SCAN gives Hf4CN3 (space group I4/mmm) (remark: doubtful: it includes the strain energy of another functional's geometry) an energy relative to the C2/m ordering with 46% unlike pairs of -0.049 meV/atom.
r2SCAN meta-GGA gives Sc3InN4 (space group C2/m) (C2/m order with 38% unlike pairs) an energy relative to the C2/m ordering with 46% unlike pairs of -1.397 meV/atom.